First-principles data

formula & system & functional & remark & result \\
\hline
amorphous TiO$_2$ with 4.1×10¹⁴ OH/cm² & reaction O-H* + Mo(MeCp)(CO)2(NO) → O-Mo(CO)2(NO)* + MeCpH (Mo(MeCp)(CO)2(NO) = dicarbonyl(methylcyclopentadienyl)(nitrosyl)molybdenum), 1.46 nm² cell & HSE06-D3(BJ)//r2SCAN+rVV10 & r2SCAN+rVV10 missed its lab check on barriers; one patch of a glass that a learned potential made & E$_a$ from the adsorbed state 1.19 eV; energy of the transition state with respect to the separated reactants -0.01 eV \\
H-covered 4H-SiC(000$\bar{1}$) surface with steps one bilayer high & reaction NH2(g) + H* → NH3(g) (abstraction by a radical) at a surface Si atom at a step's edge, 2.62 nm² cell & r2SCAN+rVV10 & this method missed its lab check on barriers; no saddle was found & forward barrier from the beginning of the reaction path 0.00 eV; ΔE‡_overall, largest rise from any state to a subsequent one, desorption step included 0.24 eV \\
clean W(110) & reaction MoCl5 → MoCl4* + Cl* at a full inhibitor layer of trimethoxy(propyl)silane (bound by Si(nPr)(OMe)3 → SiC5H13O2* + CH2O* + ½ H2; 2.0 per nm²), less one molecule per cell,, 1.48 nm² cell & optB88-vdW//r2SCAN+rVV10 & not checked against measurements; from a constrained structure, not a true saddle; its electronic state is in doubt; other bonds change too; the reference layer relaxed to a lower form & E$_a$ from the adsorbed state 0.57 eV \\
(010) surface of YF$_3$ & ligand transfer F* + SiCl2(CH3)2 → Cl* + SiFCl(CH3)2, which hands Cl to a top Y atom (originally bonded to 8 F), 1.66 nm² cell & RPBE//r2SCAN+rVV10 & r2SCAN+rVV10 missed its lab check on barriers; a higher saddle may lie on the way; the saddle covers only a later part of the step & intrinsic activation energy (relative to the adsorbed reactant) 0.78 eV; E$_{TS}$ − E$_{separated}$ reactants 1.17 eV; max_(i<j) (E$_j$ − E$_i$) along the reaction path, including desorption 1.17 eV \\
fluorinated ($\bar{1}$11)-oriented slab of monoclinic HfO$_2$ with 18.3 × 10¹⁴ fluorine atoms per cm² & ligand transfer F* + Ga(NMe2)3 → NMe2* + GaF(NMe2)2, which hands NMe2 to a top Hf atom (originally bonded to 5 F and 3 O), 1.31 nm² cell & rev-vdW-DF2//r2SCAN+rVV10 & r2SCAN+rVV10 missed its lab check on barriers; a higher saddle may lie on the way; a lower path may exist; the starting site has a lower form; the surface is metastable, as it has a lower form & intrinsic activation energy (relative to the adsorbed reactant) 0.39 eV; E$_{TS}$ − E$_{separated}$ reactants -0.47 eV; energy barrier of the back reaction from the adsorbed products 0.64 eV; max_(i<j) (E$_j$ − E$_i$) along the reaction path, including desorption 1.55 eV \\
H-covered Si(111) & reaction H* + H* → H2(g) (recombinative desorption) at two neighbouring top atoms (Si-H and Si-H), 1.15 nm² cell & RPBE//r2SCAN+rVV10 & r2SCAN+rVV10 missed its lab check on barriers & activation energy 2.26 eV; reverse barrier height with respect to the products in their adsorbed state 0.11 eV; ΔE‡_overall, largest rise from any state to a subsequent one, desorption step included 2.26 eV \\
amorphous SiO2 with 4.1 OH per nm² & etch step (*O)2SiF2 + HCOOH(g) → (*O)SiF2(OCHO) + *OH (HCOOH breaking the Si-O back bond; once the site has reacted with 1 HF), at the Si that starts bonded to F at 1.57, F at 1.58, O at 1.60 and O at 1.61 Å, whose 1.61 Å bond breaks, 1.45 nm² cell & RPBE//r2SCAN+rVV10 & r2SCAN+rVV10 missed its lab check on barriers; one patch of a glass that a learned potential made; one site of one small amorphous model; the surface is metastable, as it has a lower form & energy barrier from the adsorbed reactants to the transition state 1.04 eV; energy of the transition state with respect to the infinitely separated reactants 0.83 eV; reverse barrier height 0.30 eV \\
bare MgO(100) slab & etch step PF3(g) → F (on 2 Mg) + PF2 (on 2 Mg and 1 O) (PF3 breaking its P-F bond), 1.41 nm² cell & HSE06-D3(BJ)//r2SCAN+rVV10 & not checked against measurements; the path starts from an adduct; the saddle covers only a later part of the step; the saddle may be that of another motion & forward barrier from the starting geometry of the path 1.09 eV; energy of the transition state with respect to the infinitely separated reactants -0.35 eV \\
amorphous Ta$_2$O$_5$ with 4.7×10¹⁴ OH/cm² & reaction HfI4 → HfI3* + I*, 1.27 nm² cell & optB88-vdW//r2SCAN+rVV10 & r2SCAN+rVV10 missed its lab check on barriers; a lower path may exist; includes a surface proton's move; one patch of a glass that a learned potential made; the saddle covers only part of the step; the slab has a lower form & E$_a$ from the adsorbed state 0.92 eV \\
(110) face of molybdenum with 0.5 monolayer of atomic oxygen in a (2×1) superstructure on threefold-coordinated hollow sites & reaction H2 → H* + H* (dissociative adsorption), 1.12 nm² cell & rev-vdW-DF2//r2SCAN+rVV10 & r2SCAN+rVV10 missed its lab check on barriers & activation barrier from the adsorbed state 0.04 eV; E$_{TS}$ − E(separated reactants) 0.01 eV; activation energy of the reverse reaction 0.78 eV; overall energy barrier (largest rise from any state to a later one) 0.04 eV \\
clean GaN:In (10$\bar{1}$0) (one In on the closest like outermost-layer site not bonded to the site of interest) & reaction Ga(CH3)3(g) → Ga(CH3)2* + CH3* (dissociative adsorption; Ga(CH3)2 goes to the N atom and CH3 to the Ga atom) at two bonded surface atoms (bare Ga and bare N), 1.32 nm² cell & HSE06-D3(BJ)//r2SCAN+rVV10 & r2SCAN+rVV10 missed its lab check on barriers & activation barrier from the adsorbed state 0.04 eV; E$_{TS}$ − E(separated reactants) -1.81 eV; activation energy of the reverse reaction 0.86 eV \\
clean Si$_{0.5}$Ge$_{0.5}$(001)-(2×1) surface, pseudomorphically strained to Si (−2.0% strain) & reaction BH3(g) → BH2* + H* (dissociative adsorption) at the two atoms of one dimer (bare Ge and bare Ge), 2.36 nm² cell & HSE06-D3(BJ)//r2SCAN+rVV10 & r2SCAN+rVV10 missed its lab check on barriers; one random arrangement of the alloy & activation barrier from the adsorbed state 0.13 eV; E$_{TS}$ − E(separated reactants) -1.29 eV; activation energy of the reverse reaction 0.10 eV \\
beta-Si$_3$N$_4$ (0001) surface bearing 6.0 NH$_2$ and 6.0 NH per nm² & etch step (*N)SiF3 + H2O(g) → *NH + SiF3(OH)(g) (H2O breaking the last Si-N back bond; once the site has reacted with 2 HF; the site also has a dative bond), 1.50 nm² cell & ωB97M-V//r2SCAN+rVV10 & r2SCAN+rVV10 missed its lab check on barriers; the reference surface relaxed to a lower form & intrinsic activation energy (relative to the adsorbed reactant) 1.21 eV; E$_{TS}$ − E$_{separated}$ reactants 0.68 eV; energy barrier of the back reaction from the adsorbed products 1.67 eV \\
Ge(100)-(2×1), with one H on each dimer atom & etch step (*Ge)2GeF2 + HF(g) → (*Ge)GeF3 + *GeH (HF breaking the Ge-Ge back bond; once the site has reacted with 1 HF), 1.28 nm² cell & RPBE//r2SCAN+rVV10 & r2SCAN+rVV10 missed its lab check on barriers & energy barrier from the adsorbed reactants to the transition state 1.82 eV; energy of the transition state with respect to the infinitely separated reactants 1.68 eV; reverse barrier height 1.39 eV \\
clean (001) surface of silicon with 2×1 periodicity & reaction SiH2Cl2(g) → SiHCl2* + H* (dissociative adsorption; SiHCl2 goes to the Sn atom and H to the Si atom) at the two atoms of one dimer (bare Si and bare Sn), 2.36 nm² cell & RPBE//r2SCAN+rVV10 & r2SCAN+rVV10 missed its lab check on barriers; the saddle covers only part of the step & activation barrier from the adsorbed state 0.28 eV; E$_{TS}$ − E(separated reactants) 0.44 eV \\
organosilicate glass (SiCOH) with one methyl group to three Si (modelled as Si30C10O55H30) & reaction Si-O + H2O → Si-OH + H-O of one molecule with one Si-O bond, at the bond with the lowest transition state found & rev-vdW-DF2 on r2SCAN+rVV10 geometries & barely checked against measurements; the glass is a bond-switching model; probably about 0.2 eV too low, to judge by coupled cluster on molecules & activation energy relative to the molecule's lowest-energy state next to the bond 0.94 eV \\
bare TiN(100) & reaction C2H3O2* + H2O → AcOH + OH* at a full inhibitor layer of acetic acid (bound by AcOH → C2H3O2* + ½ H2; 5.6 per nm²), 1.78 nm² cell & r2SCAN+rVV10 & this method missed its lab check on layers' densities and losses; a higher saddle may lie on the way; the saddle may be that of another motion; the top comes before the co-reactant splits & E$_a$ from the adsorbed state 1.35 eV; energy of the transition state with respect to the separated reactants 0.61 eV \\
fluorinated wurtzite ZnO(10$\bar{1}$0) with 11.9 F/nm² & ligand transfer F* + Al(CH3)3 → CH3* + AlF(CH3)2, which hands CH3 to a top Zn atom (originally bonded to 4 F and 1 O; already with 1 CH3 in place of as many F; already 4.5 Å from its original site), 1.34 nm² cell & r2SCAN+rVV10 & this method missed its lab check on barriers; a higher saddle may lie on the way; a lower path may exist; the barrier may be largely the molecule's release from another site; the surface is metastable, as it has a lower form & intrinsic activation energy (relative to the adsorbed reactant) 1.02 eV; E$_{TS}$ − E$_{separated}$ reactants -0.87 eV; reverse activation barrier relative to an intermediate 0.24 eV; max_(i<j) (E$_j$ − E$_i$) along the reaction path, including desorption 1.52 eV \\
α-phase Al$_2$O$_3$(0001) surface after hydroxylation, with an areal density of bridging OH of 15.3 nm⁻² & reaction O-H* + BCl3 → O-BCl2* + HCl (first ligand exchange), 1.37 nm² cell & rev-vdW-DF2//r2SCAN+rVV10 & r2SCAN+rVV10 missed its lab check on barriers & activation barrier from the adsorbed state 0.28 eV; E$_{TS}$ − E(separated reactants) -1.12 eV \\
bare bixbyite In$_2$O$_3$(111) surface & ligand transfer O* + Hacac → O-H* + acac*, which hands acac to a top In atom (originally bonded to 5 O), 1.78 nm² cell & ωB97M-V//r2SCAN+rVV10 & not checked against measurements & intrinsic activation energy (relative to the adsorbed reactant) 0.32 eV; E$_{TS}$ − E$_{separated}$ reactants -1.24 eV; activation energy of the reverse reaction 0.78 eV; overall barrier (largest rise from any state to a later one) 0.32 eV \\
H-covered In0.5Ga0.5P(001)-2×2 & reaction SiH4(g) + H* → SiH3* + H2(g) (exchange with a surface group; the molecule's H atom bonds to the surface group's H atom, and the rest of the molecule stays on the surface) at a surface P atom, one H on each dimer, 1.28 nm² cell & ωB97M-V//r2SCAN+rVV10 & not checked against measurements; one random arrangement of the alloy & activation barrier from the adsorbed state 2.05 eV; E$_{TS}$ − E(separated reactants) 1.71 eV; reverse barrier height with respect to the products in their adsorbed state 1.54 eV; ΔE‡_overall, largest rise from any state to a subsequent one, desorption step included 2.05 eV \\
borophosphosilicate glass (BPSG) with 3 B and 2 P atoms per 14 Si atoms (Si$_{28}$B$_6$P$_4$O$_{75}$ cell) & reaction P=O + HF → P(F)-OH of one molecule with one P=O bond, at the bond with the lowest transition state found & rev-vdW-DF2 on r2SCAN+rVV10 geometries & barely checked against measurements; the glass is a bond-switching model; probably about 0.2 eV too low, to judge by coupled cluster on molecules & activation energy relative to the molecule's lowest-energy state next to the bond 0.47 eV \\
SiBCN (amorphous, 8 at% H, model formula Si$_{28}$B$_{24}$N$_{54}$C$_8$H$_{10}$) & reaction Si-C + HF → Si-F + H-C of one molecule with one Si-C bond, at the bond with the lowest transition state found & r2SCAN+rVV10 & barely checked against measurements; the glass is a bond-switching model; this glass's gap and easiest reactions may be those of defects; probably about 0.2 eV too low, to judge by coupled cluster on molecules; the molecule may have easier ways to react; the attacked bond doesn't fully break & activation energy relative to the molecule's lowest-energy state next to the bond 0.19 eV \\
(10$\bar{1}$4) surface of NiCl$_2$ & ligand transfer Cl* + Si(CH3)3(NMe2) → NMe2* + SiCl(CH3)3, which hands NMe2 to a top Ni atom (originally bonded to 5 Cl), 1.44 nm² cell & HSE06-D3(BJ)//r2SCAN+rVV10 & r2SCAN+rVV10 missed its lab check on barriers; its electronic state is in doubt & intrinsic activation energy (relative to the adsorbed reactant) 2.02 eV; E$_{TS}$ − E$_{separated}$ reactants 0.90 eV; energy barrier of the back reaction from the adsorbed products 0.32 eV \\
bare AlN(10$\bar{1}$0) slab & etch step HCl(g) → Cl (on 1 Al) + H (on 1 N) (HCl splitting its H-Cl bond, starting over Al and N), 0.93 nm² cell & r2SCAN+rVV10 & not checked against measurements; no saddle was found & forward barrier from the starting geometry of the path 0.00 eV \\
clean Cu(111) & reaction HfI4 → HfI3* + I*, 0.88 nm² cell & rev-vdW-DF2//r2SCAN+rVV10 & r2SCAN+rVV10 missed its lab check on barriers & E$_a$ from the adsorbed state 0.16 eV; energy of the transition state with respect to the separated reactants -1.97 eV \\
clean GaN(10-10) & reaction Al (adatom) + Ga (top layer) → Al (top layer) + Ga (adatom) (an adatom's exchange into the top layer), 1.32 nm² cell & HSE06-D3(BJ)//r2SCAN+rVV10 & not checked against measurements & activation energy 1.19 eV; activation energy of the reverse reaction 2.86 eV \\
adsorbate-free α-MoO$_3$(010) & ligand transfer O* + BF3 → O-BF2* + F*, which hands F to a top Mo atom (originally bonded to 6 O), 1.29 nm² cell & RPBE//r2SCAN+rVV10 & not checked against measurements; a structure isn't fully relaxed; no saddle was found; the slab may be too thin & intrinsic activation energy (relative to the adsorbed reactant) 0.84 eV; overall barrier (largest rise from any state to a later one) 1.07 eV \\
(001) surface of SnF$_4$ & ligand transfer F* + TiCl4 → Cl* + TiFCl3, which hands Cl to a top Sn atom (originally bonded to 6 F), 1.65 nm² cell & rev-vdW-DF2//r2SCAN+rVV10 & r2SCAN+rVV10 missed its lab check on barriers & intrinsic activation energy (relative to the adsorbed reactant) 0.27 eV; E$_{TS}$ − E$_{separated}$ reactants 0.02 eV; energy barrier of the back reaction from the adsorbed products 0.93 eV; max_(i<j) (E$_j$ − E$_i$) along the reaction path, including desorption 0.36 eV \\
hydroxylated monoclinic ZrO2(-111), with 4.5 bridging OH per nm² & reaction O-H* + GaMe3 → O-GaMe2* + CH4 (first ligand exchange), 1.33 nm² cell & ωB97M-V//r2SCAN+rVV10 & r2SCAN+rVV10 missed its lab check on barriers & activation barrier from the adsorbed state 1.16 eV; E$_{TS}$ − E(separated reactants) -0.21 eV; reverse barrier height with respect to the products in their adsorbed state 1.04 eV \\
otherwise H-covered diamond(111) & reaction CH3* → CH2* + H* (decomposition of an adsorbed fragment; the group's H moves to a surface C atom that is two bonds from its site) at two neighbouring top atoms (C-CH3 and bare C), 0.88 nm² cell & HSE06-D3(BJ)//r2SCAN+rVV10 with a ωB97M-V cluster correction & r2SCAN+rVV10 missed its lab check on barriers & activation energy 1.35 eV; activation barrier for the reverse reaction 1.36 eV \\
adsorbate-free GaAs(110) & reaction SiMe3(NMe2) → SiMe3* + NMe2* (dissociative adsorption), 1.35 nm² cell & r2SCAN+rVV10 & this method missed its lab check on barriers & activation barrier from the adsorbed state 1.34 eV; E$_{TS}$ − E(separated reactants) 0.28 eV; activation energy of the reverse reaction 0.86 eV; overall energy barrier (largest rise from any state to a later one) 1.34 eV \\